At the DFT-PBEsol level, tetragonal SnGeSe$_{4}$ (P$\bar{4}$2c) shows a theoretical E$_{g}$ of 0.30 eV. According to DFT-r2SCAN, orthorhombic Hg$_{2}$Cd$_{2}$MgS$_{5}$ (Imm2) has a cell volume per atom of 25.1 Å³/atom. At the WC level, a (11-20) film of MgZnIn (about 9 Å thick, with Sn for the outermost In) shows a work function φ of 3.95 eV. At the DFT-HSE06 level, As substituting for N (site 2 of 2) in Hf8CN4 (R-3m) (1 in 8) shows a mean density of states in a window of roughly ±0.4 eV centred on E$_{F}$ of 0.346 states/eV per atom. At the DFT-r2SCAN level, the (010) surface of TiGeN2O (Cc) (12.0 Å film) shows a surface energy of 1.48 J/m^2. At the DFT-r2SCAN level, a neutral missing Y atom (v$_\text{Y}$) in rhombohedral BiYMg$_{2}$O$_{6}$ (R3) (40-atom supercell, referenced to the pure elements) shows a defect formation energy of 14.09 eV. At the DFT-PBEsol level, tetragonal RuMnScSi$_{2}$ (I$\bar{4}$m2) shows a minimum optical phonon frequency ω$_{min}$ at the Γ point (imaginary modes negative) of 165.4 cm⁻¹. At the DFT-PBEsol level, rhombohedral Cu$_{6}$Co (R$\bar{3}$m) shows a bulk elastic modulus of 177 GPa. At the MACE-MPA-0 (machine-learned potential) level, WNi3 (I4/mmm) (remark: without LO-TO splitting) shows an ω$_{max}$(Γ) of 238 cm⁻¹. According to DFT-r2SCAN, a neutral Pt interstitial in Ca4Pt3 (R-3m) (28-atom cell) has a mean density of states in a window of roughly ±0.4 eV centred on E$_{F}$ of 0.302 states/eV per atom. At the rSCAN level, the (311) antifluorite magnesium silicide surface (film 11.4 angstroms in thickness) (remark: doubtful: it includes the strain energy of another functional's geometry) shows a surface energy of 1.26 J/m^2. According to PET-OMat-S (machine-learned potential), a neutral missing Ti atom (Va$_\text{Ti}$) (site 3 of 4) in orthorhombic VTi$_{5}$C$_{3}$ (Cmmm) (36-atom supercell, referenced to the pure elements) has a defect formation energy of 4.56 eV. According to DFT-r2SCAN, monoclinic Sn$_{2}$Cd$_{2}$MgSe$_{5}$ (Cm) has a mean density of states in a window of roughly ±0.4 eV centred on E$_{F}$ of 0.045 states/eV per atom. According to DFT-PBEsol, the (110) surface of YGe3 (Cmcm) (11.8 Å film) has a theoretical E$_{g}$ of 0.00 eV. According to DFT-HSE06, tetragonal RuLaBa$_{2}$S$_{5}$O (I4mm) (remark: not the ground state) has a highest spin moment of any atom of 1.624 μB. According to MACE-MPA-0 (machine-learned potential), the (110) tetragonal Ni$_{5}$Sc$_{4}$Sr surface (P4/mmm) (film 6.8 angstroms in thickness) has a surface energy of 0.94 J/m^2. According to DFT-r2SCAN, tetragonal Ni$_{4}$CaSb$_{2}$ (I4/mcm) has an a-axis length of 7.700 Å, a c-axis lattice parameter of 7.640 Å, a volumetric mass density of 7.600 g/cc, a mean distance to the closest neighbouring atom of 2.591 Å and a min. internuclear distance of 2.509 Å. According to DFT-r2SCAN, rhombohedral AgPd$_{2}$Sc$_{4}$ (R$\bar{3}$m) has a cell volume per atom of 20.2 Å³/atom. According to DFT-HSE06, Si substituting for P in a sheet of RhPCl2 (1 in 9) (remark: doubtful: the cell's symmetry or starting geometry may have kept it from a lower structure) has a ΔE$_{sub}$ of 1.24 eV. According to DFT-r2SCAN, a neutral missing O atom (v$_\text{O}$) (site 3 of 5) in orthorhombic NbBi$_{3}$O$_{7}$ (C222$_{1}$) (44 atoms per supercell) has a theoretical max. energy gap near E$_{F}$ of 0.985 eV and a theoretical electronic gap between occupied and empty levels of 0.882 eV. At the SevenNet-0 (machine-learned potential) level, orthorhombic ZrTiPb$_{2}$O$_{6}$ (Pmm2) shows a cell volume per atom of 14.5 Å³/atom. At the DFT-r2SCAN level, a neutral missing Sn atom (v$_\text{Sn}$) in a sheet of PtSnO$_{4}$ (36 atoms per supercell) shows an IP of 7.69 eV. According to BEEF-vdW, monoclinic Al$_{8}$Mn$_{4}$La (C2/m) (remark: not the ground state) has a mean density of states in a window of roughly ±0.4 eV centred on E$_{F}$ of 0.664 states/eV per atom, a spin polarisation near the Fermi level of -31.25 % and a highest spin moment of any atom of 2.472 μB. At the r2SCAN+SOC level, the (110) orthorhombic Cu$_{6}$Ag surface (Immm) (film 4.2 angstroms in thickness) (remark: doubtful) shows a mean density of states in a window of roughly ±0.2 eV centred on E$_{F}$ of 0.341 states/eV per atom.